Computed values

Formula & Symmetry & Case & Functional & Remark & Result \\
\hline
diamond cubic Si & Fd-3m & interstitial C next to interstitial N, charge -1, Cs symmetry, local vibrational mode: the 2nd highest of 6 & PBEsol at r2SCAN's lattice & - & harmonic wavenumber (64-site cell, one k-point) 998 cm-1 \\
low-cristobalite SiO2(101) (NH2 coverage: 4.9 nm⁻²) & - & band of the twist of NH2 bonded to Hf and Si (mixed with the rock of NH2 bonded to Hf and Si; one mode per cell) at the reacting site after the step N-H* + Hf(NEtMe)4 → N-Hf(NEtMe)3* + HNEtMe, 1.6 nm² surface cell & r2SCAN+rVV10 & such values missed their lab check in r2SCAN+rVV10; one of several forms of this termination; the product may have lower forms & harmonic wavenumber 1023 cm-1 \\